First-principles data

[HSE06] m-hafnium oxide, defect pair of a hydrogen interstitial defect and a tin atom occupying a hafnium lattice site, total magnetization (μB): 0 for q = -1, 1 for q = -2, metastable minimum for q = -1 (remark: one charge is never the lowest (negative U); the pair isn't bound at some charges): (1-/2-) defect level above the top of the valence band = 4.91 eV, (1-/2-) defect level below the bottom of the conduction band = 0.81 eV
[HSE06] phosphorus on the silicon site near the Si4O5N2/silicon(001) interface, distance from interface 1 into the Si: 1.0 Å (remark: one site in one model; shallow levels aren't counted): most stable charge state over the full Si bandgap = 1 e
[r2SCAN+rVV10] ZrO2:(Gd,F) in the polar Pca2₁ phase, 12.5% cation-site Gd and 6.25% anion-site F, fully relaxed at zero stress, one Zr28Gd4O60F4 special quasirandom structure, uniform switching path that exchanges the polar and spacer layers: mean distance moved by the anions relative to the cations = 0.551 Å, effective anion charge averaged over the switching path = -1.91 e
[r²SCAN] amorphous In-Ga-Zn oxide (In:Ga:Zn = 4:1:1), O atom (bonded to 3 In and 1 Zn; 3.84 Å from the defect) at an O vacancy holding one H (charge +1; as H on metal; the missing O was bonded to 3 In; nearest metals In at 2.1 Å, In at 2.2 Å, In at 2.9 Å, In at 3.7 Å and In at 3.7 Å) (remark: not checked against measurements; a learned potential made the glass; without the cell's charged background, about 0.2 eV higher per unit of positive charge; with the core hole its sign may differ): initial-state O 1s core-level shift (CLS) from the mean O binding energy in the defect-free film = -0.07 eV, O 1s BE shift (initial state only, same atom, defective minus pristine) = -0.01 eV
[HSE06] Si on As's site with added H near the interface of Al2O3 on As-terminated In0.5Ga0.5As(001), 3.8 Å into the In0.5Ga0.5As from interface 1, the upper As-terminated (001) face of In0.5Ga0.5As against Al2O3 (remark: one site in one model; one charge is only metastable; the passivant doesn't stay bonded at the defect; its depth differs with its charge; this method missed its lab check): (0/-1) charge transition level above the VBM of In0.5Ga0.5As = 1.58 eV, (0/-2) charge transition level above the VBM of In0.5Ga0.5As = 1.06 eV, (-1/-2) charge transition level above the VBM of In0.5Ga0.5As = 0.55 eV
[RPBE//rev-vdW-DF2] AlI3 adsorbed on Al-terminated γ-TiAl(110) precovered with 4.4 N(CH3)2 per nm², surface cell area 1.37 nm² (remark: the same calculation in rev-vdW-DF2 missed its lab check on clean surfaces; the surface itself rearranges; the layer rearranges into a higher form than its reference, and a lower one may exist): adsorption energy ΔE_ads (exothermic negative) = 0.70 eV
[HSE06 on r2SCAN geometries] ZnSe (F-43m) with Li replacing 3.12% of the Zn atoms (6.9×10²⁰ cm⁻³), periodically repeated neutral dopants, lattice constants fixed at the undoped r2SCAN values, no SOC (remark: not checked against measurements): v_doped/v_undoped (band velocity at the Fermi surface, supercell folding corrected) = 0.98, unfolded spectral weight at the Fermi wave vector kF = 97 %, Li contribution to the band at the Fermi level = 0.5 %, fraction of the band on the replaced host atom prior to doping, at the Fermi surface = 0.6 %
[rev-vdW-DF2] Ru(MeCp)2 adsorbed on Ru(0001) precovered with 7.5 NH per nm², 1.59 nm² cell (remark: the layer has a lower arrangement that the search missed): net Bader charge of the adsorbate = -0.06 e, adsorbate-induced work function change = 0.07 eV, top harmonic vibrational frequency of the adsorbed species = 3138 cm-1